Simulation summary

Within r²SCAN+rVV10, the potassium americium selenide KAmSe₄ (space group #125) (calculated at 300 K) is found to have a cubic-to-harmonic force ratio in percent at classical thermal displacements of 22, a percentage share of four-phonon interactions in the scattering of heat-conducting phonons of 8 and a Wigner coherence term as a percentage of total κ_L of 6.
Within r²SCAN+rVV10, the calcium cadmium antimonide CaCd₂Sb₂ (space group #164) (calculated at 300 K) is found to have a cubic-to-harmonic force ratio in percent at classical thermal displacements of 25, a percentage share of four-phonon interactions in the scattering of heat-conducting phonons of 16 and a Wigner coherence term as a percentage of total κ_L of 6.
Al₂Ge₂O₇ (space group #15) (calculated at 600 K) was studied in r²SCAN, where its cubic-to-harmonic force ratio in percent at classical thermal displacements equals 20, its percentage share of four-phonon interactions in the scattering of heat-conducting phonons equals 16 and its Wigner coherence term as a percentage of total κ_L equals 15.
CaZr(BO₃)₂ (space group #148) (calculated at 300 K) was studied in r²SCAN, where its cubic-to-harmonic force ratio in percent at classical thermal displacements equals 14, its percentage share of four-phonon interactions in the scattering of heat-conducting phonons equals 5 and its Wigner coherence term as a percentage of total κ_L equals 4.
anticotunnite Mg₂Si (calculated at 300 K) was studied in r²SCAN, where its cubic-to-harmonic force ratio in percent at classical thermal displacements equals 21, its percentage share of four-phonon interactions in the scattering of heat-conducting phonons equals 14 and its Wigner coherence term as a percentage of total κ_L equals 14.
the calcium phosphide CaP (space group #189) (calculated at 300 K) was studied in r²SCAN, where its cubic-to-harmonic force ratio in percent at classical thermal displacements equals 20, its percentage share of four-phonon interactions in the scattering of heat-conducting phonons equals 7 and its Wigner coherence term as a percentage of total κ_L equals 4.
the zinc beryllium telluride ZnBeTe₂ (space group #115) (calculated at 300 K) was studied in r²SCAN+rVV10, where its cubic-to-harmonic force ratio in percent at classical thermal displacements equals 18, its percentage share of four-phonon interactions in the scattering of heat-conducting phonons equals 12 and its Wigner coherence term as a percentage of total κ_L equals 0.00.
the potassium holmium copper selenide KHo₂CuSe₄ (space group #63) (calculated at 300 K) was studied in r²SCAN+rVV10, where its cubic-to-harmonic force ratio in percent at classical thermal displacements equals 21, its percentage share of four-phonon interactions in the scattering of heat-conducting phonons equals 12 and its Wigner coherence term as a percentage of total κ_L equals 7.